First-principles data

With r²SCAN+SOC, we obtain for ScB<sub>7</sub>N<sub>8</sub> (P-6m2) an electronic density of states near the Fermi level (within about 0.4 eV) of 0.082 states/eV per atom.